r2SCAN+rVV10 run on free-standing (111) slab of monoclinic (P21/c) Hf0.5Zr0.5O2 with 5 cation layers, layer-by-layer Hf/Zr alternation, 4 O per surface exchanged for F (2 F per O) in a 49 Å² cell (remark: not checked against measurements) finished: out-of-plane distance between metal-ion layers 1 and 2, numbered from each free surface and averaged over the two = 2.904 Å, out-of-plane distance between metal-ion layers 2 and 3, numbered from each free surface and averaged over the two = 2.824 Å